Task: estimate the r2SCAN meta-GGA result for cubic Fe5Co3 (Pn-3m) (along: 1 0 0).
Answer: theoretical tensile strength along a cube axis 15.2 GPa and tensile strain at maximum stress 18 %